According to DFT-PBE, Li2AuTl (space group Fm-3m) has a density of 9.73 g/cc, an energy relative to the most stable decomposition products of -4 meV per atom, a crystal binding energy relative to isolated atoms of 2.46 eV/atom and a N(EF) of 0.31 per eV per atom.

At the DFT-PBE level, LaRh2Be2 (space group I4/mmm, #139) shows a density of 7.52 g/cc, an energy relative to the most stable decomposition products of 79 meV per atom, a crystal binding energy relative to isolated atoms of 5.14 eV/atom and a N(EF) of 0.39 per eV per atom.

According to DFT-r2SCAN, La2Mo5N9 (space group P4/mmm, #123) has a density of 7.45 g/cc, a crystal binding energy relative to isolated atoms of 5.77 eV/atom and a N(EF) of 0.29 per eV per atom.

At the DFT-PBE level, Pd9In (space group I4/mmm, #139) shows a density of 10.85 g/cc, an energy relative to the most stable decomposition products of 126 meV per atom, a crystal binding energy relative to isolated atoms of 3.64 eV/atom and a N(EF) of 1.28 per eV per atom.

According to r2SCAN+rVV10, KTlO2 (space group R-3m, #166) has a density of 7.39 g/cc, an energy relative to the most stable decomposition products of -149 meV per atom and a crystal binding energy relative to isolated atoms of 3.49 eV/atom.

At the DFT-r2SCAN level, Na3WO4Cl (space group P4/nmm, #129) shows a density of 3.95 g/cc, an energy relative to the most stable decomposition products of 3 meV per atom and a crystal binding energy relative to isolated atoms of 4.93 eV/atom.

According to DFT-r2SCAN, LiSmS2 (space group P63mc) has a density of 4.22 g/cc and an energy relative to the most stable decomposition products of 32 meV per atom.

According to DFT-r2SCAN, ZrOsSi (space group Pnma, #62) has a density of 10.58 g/cc, an energy relative to the most stable decomposition products of 5 meV per atom, a crystal binding energy relative to isolated atoms of 7.07 eV/atom and a N(EF) of 0.13 per eV per atom.

According to DFT-PBE, KSn2IrS6 (space group P6_3/mcm, #193) (NM calculation) has a density of 3.87 g/cc and a crystal binding energy relative to isolated atoms of 3.97 eV/atom.

At the DFT-r2SCAN level, dolomite-type SrSn(BO3)2 (space group R-3, #148) shows a density of 4.51 g/cc, an energy relative to the most stable decomposition products of -17 meV per atom and a crystal binding energy relative to isolated atoms of 6.07 eV/atom.

According to r2SCAN+U, Bi3Ni2TaO9 (space group P-3m1, #164) has a density of 9.43 g/cc and an energy relative to the most stable decomposition products of 206 meV per atom.

At the DFT-r2SCAN level, BaPdB2O5 (space group C2, #5) shows a density of 4.60 g/cc, an energy relative to the most stable decomposition products of 85 meV per atom and a crystal binding energy relative to isolated atoms of 5.93 eV/atom.